Relaxed structures from a DFT study of Mg on Al's site at the Al core of the 90° Shockley partial in AlAs (F-43m)

They can include metastable forms and reference structures, such as a clean host or a free molecule. Learned potentials proposed many of the starting structures, and made any amorphous part.

The defect in the dipole's cell (Al287As288Mg, charge +1), relaxed in r2SCAN:
576
Lattice="19.6482 -19.728 0.0167 22.0094 19.728 -0.0284 0 0 16.0645" pbc="T T T"
As 20.442 -16.852 0.016
Al 22.732 -16.006 0.019
As 15.682 -13.567 0.014
As 22.631 -13.55 0.013
Al 18.007 -12.738 0.015
As 10.993 -10.274 0.025
As 17.981 -10.275 0.009
Al 20.302 -9.449 0.007
As 20.345 -6.988 0.002
As 27.231 -6.982 -0.001
Al 22.661 -6.154 0
Al 29.544 -6.208 0.02
Al 8.685 -6.059 0.017
As 36.289 -3.801 -0.008
As 29.611 -3.741 0.015
As 8.69 -3.554 0.013
Al 3.851 -2.86 0.019
Al 1.128 0.424 0.025
As 35.475 2.827 0.011
Al 23.503 3.72 -0.011
Al 37.802 3.701 -0.01
As 16.692 6.125 -0.002
As 30.647 6.115 0.039
As 23.628 6.18 -0.004
Al 19.001 6.961 -0.006
Al 25.962 7.002 0.004
Al 32.987 6.965 0.006
As 12.157 9.428 -0.01
As 19.052 9.423 0.003
As 26.017 9.473 0
Al 14.46 10.216 0.026
Al 21.356 10.268 -0.005
Al 28.349 10.31 0.014
As 21.334 12.734 -0.008
As 28.359 12.795 -0.003
Al 16.729 13.478 -0.004
Al 23.645 13.566 -0.01
As 23.544 16.031 -0.019
Al 18.897 16.824 -0.021
As 3.487 -0.407 0.092
Al 7.736 0.638 0.05
Al 30.629 3.634 0.099
As 14.437 12.662 0.072
Al 31.929 -3.019 0.23
As 32.484 -0.611 0.746
As 34.787 -0.621 1.751
As 12.286 -3.645 1.924
As 28.849 -0.469 1.938
As 14.983 -0.398 1.917
Al 24.354 0.433 1.928
As 16.984 -16.85 2.017
Al 19.294 -16.014 2.024
As 19.176 -13.559 2.02
As 26.057 -13.472 2.01
Al 14.48 -12.774 2.024
Al 21.483 -12.73 2.022
As 14.481 -10.296 2.019
As 21.453 -10.273 2.013
As 28.334 -10.244 2
Al 16.816 -9.458 2.018
Al 30.656 -9.513 2.009
Al 9.829 -9.408 2.034
Al 23.756 -9.436 2.014
As 30.649 -7.08 2.013
As 16.863 -6.988 2.017
As 23.792 -6.981 2.006
As 9.853 -6.912 2.029
Al 19.199 -6.165 2.01
Al 26.1 -6.172 2.005
Al 12.213 -6.113 1.976
As 19.332 -3.702 2.009
As 26.199 -3.711 1.996
As 5.098 -3.639 2.027
Al 35.16 -3.052 2.017
Al 21.668 -2.861 1.996
Al 28.507 -2.928 2.013
Al 7.449 -2.798 2.047
Al 14.678 -2.847 1.981
As 22 -0.41 1.975
Al 17.354 0.403 1.958
Al 39.336 0.429 1.973
Mg 10.507 0.519 1.999
As 4.225 2.893 2.014
As 17.694 2.85 1.987
As 24.676 2.882 1.984
As 10.86 3.034 2.006
Al 34.197 3.581 2.022
Al 13.162 3.739 2
Al 20.016 3.692 1.989
Al 27.046 3.685 1.998
Al 6.459 3.826 2.026
As 34.148 6.076 2.005
As 13.27 6.187 2.001
As 20.151 6.152 2
As 27.132 6.154 2.006
Al 15.576 6.963 2.009
Al 22.466 6.997 2.001
Al 29.48 6.961 2.049
Al 8.71 7.051 1.972
As 15.607 9.412 2.027
As 29.515 9.449 2.022
As 22.523 9.462 2.003
Al 17.903 10.239 2.01
Al 24.844 10.297 2.005
As 17.875 12.696 2.013
As 24.837 12.768 1.999
Al 20.166 13.541 2
Al 27.165 13.61 2.005
As 20.056 16.002 1.987
Al 22.345 16.846 1.985
As 22.013 19.302 1.99
Al 32.942 -6.307 2.122
Al 4.687 0.466 2.065
As 7.186 -0.311 2.208
As 31.762 2.783 2.154
As 32.9 -3.871 2.266
Al 31.08 0.413 2.476
As 11.782 -0.503 3.925
As 38.131 -0.429 3.922
Al 27.696 0.42 3.892
Al 35.749 0.413 3.888
As 20.445 -16.853 4.03
Al 22.737 -16.011 4.05
As 15.68 -13.577 4.026
As 22.628 -13.558 4.03
Al 18.005 -12.745 4.026
Al 24.917 -12.712 4.039
As 10.992 -10.284 4.036
As 17.984 -10.285 4.02
As 24.882 -10.266 4.024
Al 20.303 -9.455 4.02
Al 27.185 -9.472 4.015
Al 13.324 -9.429 4.023
As 20.349 -6.995 4.012
As 27.187 -7.036 4.014
As 13.353 -6.946 4.013
Al 29.506 -6.332 4.021
Al 22.662 -6.156 4.011
Al 15.703 -6.132 4.019
Al 8.691 -6.036 4.045
As 29.497 -3.913 4.005
As 36.297 -3.776 4.046
As 15.804 -3.659 4.022
As 22.789 -3.698 4.002
Al 3.831 -2.872 4.026
Al 18.178 -2.86 4.008
Al 25.105 -2.87 3.999
Al 11.209 -2.848 4.004
As 3.497 -0.414 4.018
As 18.466 -0.407 4
As 25.392 -0.415 3.966
Al 1.154 0.426 3.996
Al 14.028 0.394 4.027
Al 20.841 0.421 3.983
As 28.203 2.843 4.027
As 14.289 2.856 3.982
As 21.168 2.871 3.99
As 35.454 2.853 4.01
As 7.541 3.067 4.045
Al 16.59 3.681 4.004
Al 23.506 3.708 3.99
Al 37.799 3.692 3.99
Al 9.824 3.901 4.012
As 16.705 6.139 4.015
As 23.63 6.172 4.002
As 9.83 6.321 4.004
Al 12.153 7.023 4.006
Al 19.01 6.967 4.01
Al 25.963 6.998 4.009
Al 32.988 6.953 4.019
As 19.054 9.425 4.014
As 12.154 9.459 4.014
As 26.018 9.471 4.01
Al 14.469 10.207 4.043
Al 21.356 10.268 4.011
Al 28.351 10.312 4.022
As 21.33 12.73 4.006
As 28.366 12.8 4.013
Al 16.732 13.494 4.029
Al 23.638 13.56 4.004
As 23.53 16.022 3.992
Al 18.895 16.846 3.985
As 8.723 -3.519 4.063
Al 30.615 3.626 4.149
As 30.642 6.108 4.081
As 14.457 12.642 4.087
Al 31.709 -3.042 4.268
Al 8.062 0.698 4.387
As 31.19 -0.623 4.802
Al 10.387 0.606 5.527
As 28.874 -0.613 5.774
As 34.816 -0.485 5.928
Al 39.322 0.415 5.937
As 16.962 -16.862 6.028
Al 19.279 -16.029 6.038
As 19.166 -13.571 6.036
Al 14.515 -12.739 6.035
Al 21.475 -12.74 6.04
As 14.499 -10.273 6.025
As 21.445 -10.282 6.031
As 28.329 -10.233 6.034
Al 30.651 -9.495 6.043
Al 9.829 -9.423 6.046
Al 16.83 -9.449 6.025
Al 23.747 -9.444 6.03
As 16.876 -6.986 6.011
As 23.777 -6.992 6.023
As 9.846 -6.933 6.049
Al 19.207 -6.16 6.015
Al 26.085 -6.199 6.023
Al 12.203 -6.115 6.048
As 5.019 -3.705 6.035
As 19.342 -3.701 6.002
As 26.161 -3.749 6.016
Al 28.471 -3.033 6.001
Al 21.674 -2.859 6.007
Al 35.137 -2.949 6.036
Al 7.332 -2.826 6.047
As 21.994 -0.408 5.984
Al 24.324 0.445 5.981
As 4.204 2.881 6.047
As 17.727 2.858 6.008
As 24.656 2.891 6.006
As 10.954 2.97 5.96
Al 13.247 3.742 5.998
Al 20.041 3.693 6.005
Al 27.014 3.704 6.011
As 13.282 6.19 6.003
As 20.161 6.154 6.015
As 27.12 6.167 6.024
As 34.195 6.153 6.027
Al 15.588 6.973 6.028
Al 22.474 6.988 6.013
Al 8.693 7.061 6.02
As 15.611 9.42 6.049
As 22.517 9.45 6.017
As 29.507 9.455 6.037
Al 17.911 10.236 6.024
Al 24.835 10.274 6.019
As 17.888 12.688 6.025
As 24.808 12.737 6.013
Al 20.171 13.551 6.013
Al 27.128 13.564 6.016
As 20.058 16.015 5.996
Al 22.349 16.855 5.999
As 22.037 19.315 5.975
As 26.05 -13.497 6.061
As 30.648 -7.057 6.05
Al 32.951 -6.299 6.107
As 12.268 -3.643 6.072
Al 14.665 -2.81 6.054
As 6.755 -0.42 6.137
As 14.985 -0.359 6.148
Al 4.486 0.425 6.087
Al 17.36 0.41 6.051
Al 34.274 3.69 6.053
Al 6.461 3.786 6.076
Al 29.466 6.977 6.064
As 32.918 -3.858 6.195
As 31.94 2.831 6.173
Al 32.6 0.454 6.489
As 10.184 -0.427 7.769
As 25.54 -0.405 7.935
Al 27.929 0.426 7.907
Al 35.975 0.392 7.888
As 15.683 -13.574 8.045
Al 18.007 -12.742 8.044
As 17.983 -10.28 8.035
As 24.893 -10.234 8.041
Al 13.332 -9.458 8.04
Al 20.302 -9.449 8.036
Al 27.199 -9.424 8.038
As 13.385 -6.991 8.024
As 20.347 -6.986 8.028
As 27.229 -6.974 8.037
Al 15.729 -6.165 8.024
Al 22.661 -6.148 8.028
As 36.292 -3.799 8.024
As 15.864 -3.708 8.009
As 22.795 -3.684 8.018
As 29.612 -3.739 8.047
Al 18.219 -2.875 8.018
Al 25.115 -2.852 8.016
Al 10.849 -2.81 7.958
As 18.583 -0.432 7.994
As 38.284 -0.438 7.978
Al 20.895 0.425 7.994
As 35.474 2.824 8.043
As 7.62 2.882 8.032
As 21.182 2.877 8.016
As 28.229 2.865 8
As 14.397 3.018 8.014
Al 23.511 3.717 8.018
Al 37.802 3.695 8.022
Al 9.87 3.788 7.978
Al 16.681 3.758 8.021
As 9.843 6.23 7.999
As 16.749 6.199 8.034
As 23.626 6.174 8.026
Al 12.153 6.993 8.013
Al 19.046 7.003 8.028
Al 25.957 6.987 8.035
Al 32.986 6.96 8.039
As 12.155 9.431 8.022
As 19.069 9.454 8.036
As 25.999 9.451 8.032
Al 21.369 10.282 8.027
Al 28.327 10.272 8.046
As 21.332 12.742 8.024
As 28.305 12.738 8.032
Al 16.73 13.48 8.028
Al 23.64 13.565 8.023
As 23.525 16.025 8.013
Al 18.901 16.825 8.011
As 20.428 -16.858 8.052
Al 22.72 -16.016 8.063
As 22.625 -13.556 8.05
Al 24.908 -12.682 8.052
As 10.991 -10.28 8.059
Al 29.544 -6.207 8.052
Al 8.617 -6.141 8.056
As 8.527 -3.682 8.064
Al 3.825 -2.866 8.053
As 3.456 -0.417 8.126
Al 1.115 0.417 8.058
Al 7.912 0.406 8.124
Al 30.626 3.632 8.13
As 30.645 6.113 8.071
Al 14.46 10.219 8.058
As 14.438 12.665 8.104
Al 13.965 0.617 8.241
Al 31.931 -3.019 8.262
As 32.486 -0.61 8.779
Al 11.655 0.623 9.393
As 34.789 -0.621 9.784
As 12.278 -3.598 9.895
As 26.059 -13.519 10.036
As 14.487 -10.309 10.047
As 21.449 -10.271 10.045
As 28.332 -10.255 10.033
Al 16.82 -9.467 10.045
Al 30.651 -9.515 10.041
Al 23.75 -9.428 10.044
As 30.647 -7.082 10.046
As 16.874 -7 10.037
As 23.788 -6.973 10.037
Al 19.205 -6.166 10.037
Al 26.096 -6.163 10.039
Al 12.207 -6.085 9.989
As 19.347 -3.704 10.03
As 26.196 -3.703 10.029
Al 21.679 -2.855 10.024
Al 28.505 -2.925 10.045
Al 14.719 -2.834 9.995
As 28.843 -0.466 9.969
As 15.281 -0.436 10.027
As 22.021 -0.404 10.001
Al 17.55 0.405 10.031
Al 24.367 0.436 9.958
Al 39.337 0.426 10.011
As 4.222 2.872 10.045
As 10.961 2.944 9.969
As 17.757 2.866 10.029
As 24.68 2.885 10.02
Al 20.059 3.705 10.032
Al 27.048 3.685 10.032
Al 6.482 3.76 10.01
Al 13.228 3.801 10
As 34.147 6.072 10.038
As 13.291 6.236 10.035
As 20.172 6.163 10.036
As 27.133 6.153 10.04
Al 8.701 7.037 9.996
Al 15.601 6.989 10.042
Al 22.481 7 10.037
As 22.523 9.462 10.038
Al 17.911 10.252 10.045
Al 24.841 10.288 10.04
As 17.877 12.706 10.048
As 24.82 12.754 10.035
Al 20.168 13.545 10.035
Al 27.141 13.589 10.041
As 20.054 16.005 10.023
Al 22.343 16.847 10.024
As 22.013 19.302 10.034
As 16.978 -16.853 10.052
Al 19.287 -16.017 10.059
As 19.171 -13.561 10.053
Al 14.481 -12.784 10.055
Al 21.477 -12.73 10.053
Al 9.832 -9.412 10.07
As 9.853 -6.918 10.058
As 5.047 -3.673 10.066
Al 35.161 -3.053 10.05
Al 7.371 -2.797 10.104
Al 4.656 0.431 10.115
Al 34.195 3.578 10.055
Al 29.481 6.959 10.083
As 15.615 9.432 10.061
As 29.516 9.445 10.055
Al 32.941 -6.309 10.155
As 31.759 2.783 10.186
As 32.9 -3.872 10.299
As 7.032 -0.347 10.269
Al 31.077 0.413 10.506
As 11.814 -0.396 11.675
Al 27.696 0.422 11.928
Al 35.748 0.412 11.922
Al 24.914 -12.714 12.043
As 24.88 -10.267 12.047
Al 27.183 -9.472 12.04
Al 13.327 -9.434 12.042
As 13.364 -6.953 12.011
As 20.348 -6.993 12.046
As 27.185 -7.035 12.045
Al 15.719 -6.155 12.04
Al 22.66 -6.152 12.045
As 29.496 -3.913 12.036
As 15.841 -3.692 12.023
As 22.788 -3.693 12.037
Al 18.209 -2.867 12.033
Al 25.104 -2.865 12.035
Al 11.234 -2.773 11.959
As 25.391 -0.41 12.006
As 38.13 -0.429 11.959
Al 14.108 0.379 11.987
Al 20.919 0.423 12.042
As 14.305 2.857 11.992
As 21.187 2.877 12.043
As 35.452 2.852 12.043
As 7.567 3.006 12.04
Al 16.602 3.683 12.024
Al 23.519 3.714 12.034
Al 37.797 3.69 12.025
Al 9.848 3.825 11.977
As 16.714 6.142 12.046
As 23.638 6.178 12.042
As 9.847 6.261 11.994
Al 12.151 7.027 12.034
Al 19.017 6.97 12.041
Al 25.97 7.003 12.046
As 19.056 9.427 12.048
As 12.15 9.461 12.048
As 26.024 9.476 12.045
Al 21.358 10.268 12.046
As 21.329 12.73 12.043
As 28.374 12.808 12.043
Al 23.636 13.559 12.041
As 23.524 16.019 12.034
Al 18.894 16.845 12.022
As 20.443 -16.854 12.065
Al 22.736 -16.015 12.064
As 15.679 -13.579 12.061
As 22.625 -13.56 12.06
Al 18.004 -12.746 12.059
As 10.994 -10.285 12.071
As 17.983 -10.285 12.054
Al 20.302 -9.453 12.052
Al 29.504 -6.332 12.053
Al 8.702 -6.018 12.068
As 36.296 -3.777 12.082
As 8.744 -3.496 12.072
Al 3.823 -2.874 12.069
As 3.479 -0.419 12.086
As 18.584 -0.422 12.076
Al 1.145 0.424 12.052
As 28.203 2.845 12.064
As 30.643 6.109 12.116
Al 32.988 6.953 12.053
Al 14.467 10.206 12.077
Al 28.357 10.319 12.055
As 14.455 12.642 12.122
Al 16.731 13.494 12.065
Al 30.615 3.627 12.183
Al 31.708 -3.043 12.3
Al 8.131 0.624 12.328
As 31.188 -0.624 12.833
Al 10.479 0.61 13.435
As 28.874 -0.614 13.808
As 28.335 -10.246 14.049
As 16.876 -6.989 14.049
Al 12.225 -6.121 14.036
As 12.32 -3.655 14.006
As 19.344 -3.706 14.044
As 26.159 -3.749 14.05
Al 28.47 -3.034 14.034
Al 14.707 -2.863 14.042
Al 21.678 -2.861 14.048
As 34.813 -0.485 13.961
Al 24.338 0.447 14.035
Al 39.315 0.416 13.978
As 17.699 2.854 14.048
As 24.663 2.894 14.049
As 10.928 2.983 13.973
Al 13.218 3.738 13.99
Al 20.025 3.692 14.046
Al 27.019 3.709 14.05
Al 6.462 3.815 14.026
As 13.278 6.185 14.029
Al 8.709 7.044 14.009
Al 22.471 6.99 14.049
As 24.824 12.749 14.048
Al 20.169 13.548 14.048
Al 27.148 13.582 14.048
As 20.056 16.013 14.033
Al 22.347 16.855 14.038
As 22.027 19.314 14.023
As 16.963 -16.86 14.063
Al 19.281 -16.026 14.07
As 19.166 -13.568 14.07
As 26.053 -13.479 14.066
Al 14.515 -12.736 14.067
Al 21.475 -12.738 14.067
As 14.497 -10.269 14.054
As 21.444 -10.28 14.063
Al 16.83 -9.45 14.06
Al 30.651 -9.495 14.076
Al 9.834 -9.41 14.079
Al 23.746 -9.445 14.055
As 30.646 -7.057 14.083
As 23.775 -6.992 14.054
As 9.862 -6.914 14.07
Al 32.95 -6.299 14.141
Al 19.208 -6.164 14.053
Al 26.084 -6.2 14.055
As 5.06 -3.683 14.069
Al 35.135 -2.949 14.07
Al 7.394 -2.828 14.083
As 15.032 -0.416 14.093
As 22.015 -0.412 14.058
Al 4.521 0.436 14.12
Al 17.397 0.405 14.065
As 4.218 2.888 14.065
Al 34.274 3.691 14.086
As 20.154 6.152 14.052
As 27.125 6.173 14.06
As 34.196 6.154 14.06
Al 15.582 6.965 14.054
Al 29.469 6.986 14.1
As 15.609 9.412 14.082
As 22.521 9.453 14.052
As 29.513 9.467 14.07
Al 17.908 10.23 14.058
Al 24.841 10.283 14.053
As 17.886 12.683 14.06
As 32.916 -3.859 14.228
As 6.84 -0.408 14.163
As 31.94 2.832 14.207
Al 32.597 0.454 14.52
As 11.202 -0.311 15.698
Al 27.934 0.425 15.944
Al 35.97 0.394 15.921
As 13.38 -6.98 16.047
Al 11.104 -2.762 15.968
As 25.549 -0.409 15.981
As 38.275 -0.44 16.013
Al 13.721 0.445 15.996
Al 20.863 0.422 16.046
As 14.22 2.872 16.037
As 28.234 2.864 16.034
Al 9.891 3.831 16.018
As 9.838 6.261 16.017
Al 12.157 6.99 16.045
Al 24.913 -12.676 16.07
As 24.896 -10.231 16.066
Al 13.333 -9.449 16.069
Al 27.206 -9.433 16.059
Al 15.726 -6.164 16.061
As 15.851 -3.705 16.054
As 22.795 -3.691 16.058
Al 18.207 -2.883 16.054
Al 25.115 -2.856 16.052
As 18.533 -0.434 16.055
As 21.167 2.874 16.053
As 7.589 3.036 16.057
Al 16.554 3.663 16.051
